Computed values

According to r2SCAN, Al<sub>2</sub>CuRh<sub>3</sub> in P-3m1, trigonal has a formation energy of -0.81 eV/atom.